Crystal & Symmetry & Theory & Result \\
\hline
cesium chromium osmium oxide CsCrOsO$_6$ & P312, trigonal & DFT-r2SCAN & electron density of states mass 12 m_e; effective density of conduction states at 300 K 1.1e+21 per cm³; distance to the next conduction band of its spin 0.00 eV; hole mass 3.1 m_e; hole density of states mass 6.1 m_e; effective density of valence states at 300 K 3.8e+20 per cm³ \\
AuAsF$_6$ & Ia$\bar{3}$, cubic & DFT-r2SCAN & electron density of states mass 0.50 m_e; effective density of conduction states at 300 K 8.9e+18 per cm³; distance to the next conduction band 2.17 eV; hole mass 11 m_e; hole density of states mass 22 m_e; effective density of valence states at 300 K 2.6e+21 per cm³ \\
Rb3LiCu2Cl8 & C2/m & r2SCAN+rVV10 & electron density of states mass 4.6 m_e; effective density of conduction states at 300 K 2.5e+20 per cm³; distance to the next conduction band of its spin 0.00 eV; hole mass 2.0 m_e; hole density of states mass 5.9 m_e; effective density of valence states at 300 K 3.6e+20 per cm³ \\
CsAg2NbCl8 & P-1 & r2SCAN+rVV10 & electron density of states mass 2.2 m_e; effective density of conduction states at 300 K 8e+19 per cm³; distance to the next conduction band 0.22 eV; hole mass 1.5 m_e; hole density of states mass 2.2 m_e; effective density of valence states at 300 K 7.9e+19 per cm³ \\
Cs$_{2}$I$_{6}$Pd & I4/mmm & r2SCAN+rVV10 & electron density of states mass 0.37 m_e; effective density of conduction states at 300 K 5.6e+18 per cm³; distance to the next conduction band 0.83 eV; hole mass 1.2 m_e; hole density of states mass 3.2 m_e; effective density of valence states at 300 K 1.4e+20 per cm³ \\
RbKCO3 & C2/c & DFT-r2SCAN & electron density of states mass 0.55 m_e; effective density of conduction states at 300 K 1e+19 per cm³; distance to the next conduction band 1.38 eV; hole mass 7.1 m_e; hole density of states mass 9.6 m_e; effective density of valence states at 300 K 7.5e+20 per cm³ \\
rubidium protactinium selenide Rb$_3$PaSe$_4$ & Cmmm, orthorhombic & r2SCAN+rVV10 & electron density of states mass 17 m_e; effective density of conduction states at 300 K 1.7e+21 per cm³; distance to the next conduction band 0.00 eV; hole mass 1.2 m_e; hole density of states mass 1.1 m_e; effective density of valence states at 300 K 2.9e+19 per cm³ \\
Cs$_2$NbCl$_2$F$_4$ & C2/m, monoclinic & r2SCAN+rVV10 & electron density of states mass 8.0 m_e; effective density of conduction states at 300 K 5.6e+20 per cm³; distance to the next conduction band of its spin 0.50 eV; distance to the conduction bottom of the other spin 0.41 eV; hole mass 24 m_e; hole density of states mass 11 m_e \\
sodium niobium oxide NaNbO$_3$ & Pmn2$_1$, orthorhombic & DFT-r2SCAN & electron density of states mass 0.78 m_e; effective density of conduction states at 300 K 1.7e+19 per cm³; distance to the next conduction band 0.18 eV; hole mass 3.6 m_e; hole density of states mass 6.5 m_e; effective density of valence states at 300 K 4.1e+20 per cm³ \\
alpha-BiTaO$_4$ & - & DFT-r2SCAN & electron density of states mass 1.8 m_e; effective density of conduction states at 300 K 6e+19 per cm³; distance to the next conduction band 0.23 eV; hole mass 3.1 m_e; hole density of states mass 3.2 m_e; effective density of valence states at 300 K 1.4e+20 per cm³ \\
CuCdPu2O8 & Cmmm & DFT-r2SCAN & electron density of states mass 1.7 m_e; effective density of conduction states at 300 K 5.6e+19 per cm³; distance to the next conduction band of its spin 0.51 eV; distance to the conduction bottom of the other spin 1.18 eV; hole mass 5.7 m_e; hole density of states mass 8.0 m_e \\
CuAl2Br8 & C2/m & r2SCAN+rVV10 & electron density of states mass 16 m_e; effective density of conduction states at 300 K 1.6e+21 per cm³; distance to the next conduction band of its spin 3.51 eV; hole mass 9.1 m_e; hole density of states mass 7.7 m_e; effective density of valence states at 300 K 5.4e+20 per cm³ \\
cesium copper beryllium fluoride CsCuBe$_2$F$_8$ & R$\bar{3}$, rhombohedral & DFT-r2SCAN & electron density of states mass 28 m_e; effective density of conduction states at 300 K 3.7e+21 per cm³; distance to the next conduction band of its spin 0.00 eV; hole mass 6.1 m_e; hole density of states mass 10 m_e; effective density of valence states at 300 K 7.9e+20 per cm³ \\
aluminum vanadium bromide Al$_2$VBr$_8$ & C2/m, monoclinic & r2SCAN+U+rVV10 & electron density of states mass 6.6 m_e; effective density of conduction states at 300 K 4.3e+20 per cm³; distance to the next conduction band of its spin 0.11 eV; hole mass 46 m_e; hole density of states mass 11 m_e; effective density of valence states at 300 K 8.7e+20 per cm³ \\
Rb5OIBr2 & Immm & r2SCAN+rVV10 & electron density of states mass 0.38 m_e; effective density of conduction states at 300 K 5.9e+18 per cm³; distance to the next conduction band 1.28 eV; hole mass 1.4 m_e; hole density of states mass 6.5 m_e; effective density of valence states at 300 K 4.1e+20 per cm³ \\
C$_{10}$H$_9$NO$_3$ & P$\bar{1}$, triclinic & r2SCAN+rVV10 & electron density of states mass 6.1 m_e; effective density of conduction states at 300 K 3.8e+20 per cm³; distance to the next conduction band 0.08 eV; hole mass 7.9 m_e; hole density of states mass 9.0 m_e; effective density of valence states at 300 K 6.7e+20 per cm³ \\
cesium iron vanadium sulfide Cs$_2$FeVS$_4$ & Fddd, orthorhombic & r2SCAN+rVV10 & electron density of states mass 6.3 m_e; effective density of conduction states at 300 K 3.9e+20 per cm³; distance to the next conduction band of its spin 0.00 eV; hole mass 25 m_e; hole density of states mass 19 m_e; effective density of valence states at 300 K 2e+21 per cm³ \\
Na$_3$Mn$_2$SbS$_6$ & C2/m, monoclinic & DFT-r2SCAN & electron density of states mass 2.2 m_e; effective density of conduction states at 300 K 8.4e+19 per cm³; distance to the next conduction band of its spin 2.22 eV; hole mass 1.7 m_e; hole density of states mass 1.9 m_e; effective density of valence states at 300 K 6.5e+19 per cm³ \\
barium yttrium copper oxide BaY$_2$CuO$_5$ & Pnma, orthorhombic & DFT-r2SCAN & electron density of states mass 13 m_e; effective density of conduction states at 300 K 1.2e+21 per cm³; distance to the next conduction band of its spin 0.00 eV; hole mass 20 m_e; hole density of states mass 15 m_e; effective density of valence states at 300 K 1.5e+21 per cm³ \\
CH2N4 & P1 & r2SCAN+rVV10 & electron density of states mass 2.2 m_e; effective density of conduction states at 300 K 8.4e+19 per cm³; distance to the next conduction band 1.64 eV; hole mass 6.6 m_e; hole density of states mass 16 m_e; effective density of valence states at 300 K 1.6e+21 per cm³ \\
rubidium scandium indium sulfide RbSc$_2$InS$_4$ & P$\bar{6}$m2, hexagonal & DFT-r2SCAN & electron density of states mass 2.2 m_e; effective density of conduction states at 300 K 8.4e+19 per cm³; distance to the next conduction band 0.06 eV; hole mass 0.83 m_e; hole density of states mass 1.4 m_e; effective density of valence states at 300 K 4.2e+19 per cm³ \\
copper beryllium gallium telluride CuBe$_2$GaTe$_4$ & I$\bar{4}$2m, tetragonal & r2SCAN+rVV10 & electron density of states mass 0.35 m_e; effective density of conduction states at 300 K 5.3e+18 per cm³; distance to the next conduction band 0.79 eV; hole mass 0.40 m_e; hole density of states mass 0.92 m_e; effective density of valence states at 300 K 2.2e+19 per cm³ \\
C10H20I8S4 & P-1 & r2SCAN+rVV10 & electron density of states mass 9.4 m_e; effective density of conduction states at 300 K 7.2e+20 per cm³; distance to the next conduction band 0.00 eV; hole mass 2.4 m_e; hole density of states mass 3.4 m_e; effective density of valence states at 300 K 1.6e+20 per cm³ \\
CuNi$_2$AsO$_6$ & R3, rhombohedral & r2SCAN+U & electron density of states mass 20 m_e; effective density of conduction states at 300 K 2.2e+21 per cm³; distance to the next conduction band of its spin 0.15 eV; hole mass 8.7 m_e; hole density of states mass 16 m_e; effective density of valence states at 300 K 1.6e+21 per cm³ \\
n = 3 Ruddlesden-Popper Ca$_4$Mn$_3$O$_{10}$ & - & r2SCAN+U & electron density of states mass 1.4 m_e; effective density of conduction states at 300 K 4.3e+19 per cm³; distance to the next conduction band of its spin 0.00 eV; hole mass 8.0 m_e; hole density of states mass 11 m_e; effective density of valence states at 300 K 9.7e+20 per cm³ \\
V$_2$OF$_5$ & C2, monoclinic & r2SCAN+U & electron density of states mass 6.6 m_e; effective density of conduction states at 300 K 4.2e+20 per cm³; distance to the next conduction band of its spin 0.08 eV; distance to the conduction bottom of the other spin 1.08 eV; hole mass 11 m_e; hole density of states mass 11 m_e \\
cesium terbium zinc sulfide CsTbZnS$_3$ & Cmcm, orthorhombic & r2SCAN+rVV10 & electron density of states mass 0.87 m_e; effective density of conduction states at 300 K 2.1e+19 per cm³; distance to the next conduction band 0.28 eV; hole mass 0.93 m_e; hole density of states mass 1.6 m_e; effective density of valence states at 300 K 5.3e+19 per cm³ \\
barium calcium copper nitride BaCa$_4$Cu$_2$N$_4$ & P4/ncc, tetragonal & DFT-r2SCAN & electron density of states mass 0.80 m_e; effective density of conduction states at 300 K 1.8e+19 per cm³; distance to the next conduction band 0.33 eV; hole mass 2.9 m_e; hole density of states mass 6.3 m_e; effective density of valence states at 300 K 4e+20 per cm³ \\
rubidium rhodium sulfide RbRhS$_2$ & R$\bar{3}$m, rhombohedral & DFT-r2SCAN & electron density of states mass 1.6 m_e; effective density of conduction states at 300 K 5e+19 per cm³; distance to the next conduction band 0.83 eV; hole mass 1.3 m_e; hole density of states mass 4.9 m_e; effective density of valence states at 300 K 2.8e+20 per cm³ \\
strontium promethium aluminum oxide SrPmAl$_3$O$_7$ & Cmm2, orthorhombic & DFT-r2SCAN & electron density of states mass 0.48 m_e; effective density of conduction states at 300 K 8.4e+18 per cm³; distance to the next conduction band 0.78 eV; hole mass 5.6 m_e; hole density of states mass 7.0 m_e; effective density of valence states at 300 K 4.6e+20 per cm³ \\
TeO$_2$ & Fdd2, orthorhombic & DFT-r2SCAN & electron density of states mass 0.69 m_e; effective density of conduction states at 300 K 1.4e+19 per cm³; distance to the next conduction band 0.76 eV; hole mass 2.2 m_e; hole density of states mass 5.7 m_e; effective density of valence states at 300 K 3.4e+20 per cm³ \\
O$_{9}$S$_{2}$U & P-1 & DFT-r2SCAN & electron density of states mass 31 m_e; effective density of conduction states at 300 K 4.3e+21 per cm³; distance to the next conduction band 0.00 eV; hole mass 8.7 m_e; hole density of states mass 6.6 m_e; effective density of valence states at 300 K 4.3e+20 per cm³ \\